Q: What does HSE06 give for Al<sub>2</sub>In<sub>2</sub>NPAs<sub>2</sub> in Pmm2 (remark: doubtful: it includes the strain energy of another functional's geometry)?
A: The energy relative to the composition-weighted average of In<sub>4</sub>NPAs<sub>2</sub> and Al<sub>4</sub>NPAs<sub>2</sub> in their Pmm2 forms is 45.50 meV/atom.

Q: What does revTPSS give for AlIn<sub>3</sub>NPAs<sub>2</sub> in Pmm2 (remark: doubtful: it includes the strain energy of another functional's geometry)?
A: The energy relative to the composition-weighted average of In<sub>4</sub>NPAs<sub>2</sub> and Al<sub>4</sub>NPAs<sub>2</sub> in their Pmm2 forms is 28.18 meV/atom.

Q: What does r2SCAN give for Al3InNPAs2 in Pmm2?
A: The energy relative to the composition-weighted average of In<sub>4</sub>NPAs<sub>2</sub> and Al<sub>4</sub>NPAs<sub>2</sub> in their Pmm2 forms is -12.10 meV/atom.